At the MACE-MPA-0 (machine-learned potential) level, Co₂MnSe₄Zn in No. 111 (remark: doubtful: it relaxed to a cell whose proportions differ from the given one's by over 8%) shows an E_f of -0.32 eV/atom. At the DFT (PBEsol) level, La2AgAl7 in P-4m2 shows an E_f of -0.39 eV/atom. According to HSE06+D3(BJ), ZrPtSe2Te2 in P3m1 has an E_f of -0.87 eV/atom. According to vdW-DF3-opt1, Ga₂InTi₃ in No. 123 (remark: doubtful: it includes the strain energy of another functional's geometry) has an E_f of -0.40 eV/atom. According to DFT (PBEsol), Al₂CuPdSc₂ in No. 12 has an E_f of -0.64 eV/atom. According to DFT (PBEsol), A15 GeTa₃ has an E_f of -0.20 eV/atom. At the GAM level, PtCuAl2 in Fm-3m shows an E_f of -0.55 eV/atom. According to MACE-MPA-0 (machine-learned potential), YPdCdGe2 in I-4m2 has an E_f of -0.54 eV/atom.